CoNi2Se4 (space group No. 12) was studied in vdW-DF-cx, where its DOS near EF (about ±0.2 eV) equals 0.656 states/eV per atom.
TiVS4 (space group P-3m1) was studied in DFT (LDA), where its DOS near EF (about ±0.2 eV) equals 0.585 states/eV per atom, its maximum local spin moment equals 0.000 μ_B and its near-EF spin polarization equals 11.99 %.
Experiment gives unstrained MnPd (CuAuI type, P4/mmm) an ordered moment of 4.4 μB (for Mn, 298 K, neutron diffraction). Within DFT-PBEsol, MnPd (space group No. 123) ((001) in-plane biaxial strain of +3%, no out-of-plane cell relaxation) (remark: not the ground state) is found to have a DOS near EF (about ±0.2 eV) of 0.462 states/eV per atom, an average Fermi velocity of 5.806 10⁵ m/s, a near-EF spin polarization of -39.88 %, a maximum local spin moment of 4.047 μ_B, an energy relative to the unstrained structure of 21.41 meV per atom and an average in-plane normal stress (+ tensile, − compressive) of 7.561 GPa.
Within DFT (LDA), CoAl2 (space group I4/mmm) is found to have a DOS near EF (about ±0.2 eV) of 0.472 states/eV per atom, an average Fermi velocity of 3.328 10⁵ m/s, a VRH shear modulus G of 76.38 GPa, a Young's modulus E in the Hill approximation of 197.7 GPa and a VRH Poisson's ratio of 0.294.
InTa3Bi5 (space group P6/mmm) (-3% biaxial strain in the (10-10) plane, other dimensions held) was studied in DFT (LDA), where its DOS near EF (about ±0.2 eV) equals 0.518 states/eV per atom.
Al2Cu2IrPt (space group No. 42) was studied in DFT-PBEsol, where its DOS near EF (about ±0.2 eV) equals 0.503 states/eV per atom.
NbRh2Al (space group Fm-3m) was studied in MS1, where its DOS near EF (about ±0.2 eV) equals 1.230 states/eV per atom and its average Fermi velocity equals 2.190 10⁵ m/s.
Within DFT-r2SCAN, Co7Ru (space group No. 47) is found to have a DOS near EF (about ±0.2 eV) of 0.700 states/eV per atom, a near-EF spin polarization of -44.98 % and a maximum local spin moment of 1.978 μ_B.
Within DFT-r2SCAN, CdPbSe4Sn2 (space group No. 139) is found to have a DOS near EF (about ±0.2 eV) of 0.051 states/eV per atom.
V2MoTiN4 (space group P-6m2) (on the lattice of V2MoCrN4) was studied in WC, where its DOS near EF (about ±0.2 eV) equals 0.539 states/eV per atom.
CSi (space group No. 156) was studied in WC, where its DOS near EF (about ±0.2 eV) equals 0.193 states/eV per atom.
Within DFT-HSE06, C5Si2Ti2V (space group No. 156) (-1.5% equibiaxial strain in (11-20)) is found to have a DOS near EF (about ±0.2 eV) of 0.181 states/eV per atom, a near-EF spin polarization of 72.87 % and a maximum local spin moment of 0.351 μ_B.